Ge₉Sn₅ (R3m, No. 160) by PBEsol → Debye temperature derived from elastic moduli 267.3 K
Hf₂MoAg (P4/mmm, No. 123) by PBEsol → Debye temperature derived from elastic moduli 248.2 K
MnSb₂ (I4/mcm, No. 140) by PBEsol → Debye temperature derived from elastic moduli 238.5 K
GaNbO₄ (P2/c, No. 13) by PET-MAD-S 1.6 (machine-learned potential) → Debye temperature derived from elastic moduli 546.0 K